Simulation summary

Task: estimate the HSE06 hybrid DFT result for Mo3Nb5 (P4/mmm) (under 1.5 GPa).
Answer: lowest optical phonon at the zone centre (negative if imaginary) 44.80 cm⁻¹

Task: estimate the HSE06+D3(BJ) result for NiPtTe4 (P2/m).
Answer: lowest optical phonon at the zone centre (negative if imaginary) 70.07 cm⁻¹

Task: estimate the PET-OMat-S (machine-learned potential) result for Hf2VC2 (R-3m).
Answer: lowest optical phonon at the zone centre (negative if imaginary) 88.05 cm⁻¹

Task: estimate the r2SCAN meta-GGA result for Ba3Sn2O7 (Cmmm) (+1% biaxial strain in the (001) plane).
Answer: lowest optical phonon at the zone centre (negative if imaginary) 30.65 cm⁻¹, mean electronic relative permittivity 4.070 and long-wavelength refractive index (mean over directions) 2.017

Q: What does GGA-PBEsol give for Zn3HfAg2 (P4/mmm)?
A: The lowest optical phonon at the zone centre (negative if imaginary) is 77.12 cm⁻¹.

Task: estimate the HSE06 hybrid DFT result for Au7Pd (Fm-3m).
Answer: lowest optical phonon at the zone centre (negative if imaginary) 58.65 cm⁻¹

Task: estimate the SevenNet-l3i5 (machine-learned potential) result for Rh2MgCaC2 (Fmmm) (using the CaMgRh2N2 cell parameters).
Answer: lowest optical phonon at the zone centre (negative if imaginary) -93.31 cm⁻¹

Q: What does GGA-PBEsol give for sodium zinc antimonide (F-43m)?
A: The lowest optical phonon at the zone centre (negative if imaginary) is 122.0 cm⁻¹.

Task: estimate the GGA-PBEsol result for RbCsZnO2 (I4mm).
Answer: lowest optical phonon at the zone centre (negative if imaginary) 52.19 cm⁻¹

Q: What does r²SCAN+D4 give for Rb2Ca2SbBi (P4mm) (uniaxial [100] strain of +1.5%)?
A: The lowest optical phonon at the zone centre (negative if imaginary) is 43.57 cm⁻¹, the mean electronic relative permittivity is 5.749 and the long-wavelength refractive index (mean over directions) is 2.398.

Q: What does WC give for chalcopyrite AgGaS2 (I-42d) (-1.5% uniaxial strain along [001])?
A: The lowest optical phonon at the zone centre (negative if imaginary) is 21.11 cm⁻¹.

Task: estimate the r2SCAN meta-GGA result for germanium disulfide (Fdd2) (uniaxial [010] strain of -0.8%).
Answer: lowest optical phonon at the zone centre (negative if imaginary) 35.14 cm⁻¹